With r²SCAN, we obtain for Be<sub>2</sub>SnGeAs<sub>4</sub> (space group I-4, No. 82) a powder SHG coefficient of 45.1 pm/V, a maximum SHG coefficient d for parallel pump and harmonic polarizations of 61.6 pm/V and a Miller coefficient of 0.040 pm/V.

Calculations on the potassium silver sulfide KAg<sub>3</sub>S<sub>2</sub> (space group Fd-3m, No. 227) with r²SCAN yield a strongest IR peak position of 199 1/cm, an IR intensity of the most intense mode of 329 km/mol, an IR intensity summed over all modes of 796 km/mol and a frequency of the highest polar LO mode of 318 1/cm.

With r²SCAN, we obtain for the calcium rhodium silver nitride Ca<sub>2</sub>RhAgN (space group P4/mmm, No. 123) a superconducting transition temperature for μ* = 0.10 of 0.00 K and a superconducting transition temperature for μ* = 0.16 of 0.00 K.

With r²SCAN, we obtain for Y<sub>4</sub>N<sub>2</sub>SeS<sub>2</sub> (space group C2/m, No. 12) a closest Y–N contact distance of 2.15 Å, a closest Y–S contact distance of 2.72 Å and a closest Y–Se contact distance of 2.88 Å.

Calculations on tetragonal spinel Cu<sub>2</sub>GeO<sub>4</sub> with r²SCAN yield a vibrational Helmholtz energy A<sub>vib</sub> at 50 K of 68 meV atom⁻¹, a vibrational Helmholtz energy A<sub>vib</sub> at 100 K of 67 meV atom⁻¹, a vibrational Helmholtz energy A<sub>vib</sub> at 200 K of 58 meV atom⁻¹, a vibrational Helmholtz energy A<sub>vib</sub> at 298 K of 41 meV atom⁻¹, a vibrational Helmholtz energy A<sub>vib</sub> at 600 K of -44 meV atom⁻¹ and a vibrational Helmholtz energy A<sub>vib</sub> at 1000 K of -213 meV atom⁻¹.

Calculations on the barium niobium molybdenum oxide Ba<sub>3</sub>Nb<sub>2</sub>MoO<sub>9</sub> (space group P-3m1, No. 164) (T = 300 K) with r²SCAN+U yield a cutoff frequency for 50% of the phonon heat transport in 100 nm grains of 147 1/cm and a cutoff frequency for 90% of the phonon heat transport in 100 nm grains of 304 1/cm.

Calculations on MgCdGe<sub>2</sub>As<sub>4</sub> (space group I-4, No. 82) with r²SCAN and r²SCAN+rVV10 yield a frequency of the highest polar LO mode of 314 1/cm.

With r²SCAN and r²SCAN+rVV10, we obtain for Ba2MgP2 (space group Cmc21) a frequency of the highest polar LO mode of 335 1/cm.